Calculated properties

W3Cu2Al3 in P3m1 was studied in PET-OMat-S (machine-learned potential), where its bulk modulus equals 146 GPa.
Within PET-OMAD-S (machine-learned potential), Ca2Rh2Hg in Immm is found to have a bulk modulus of 79 GPa.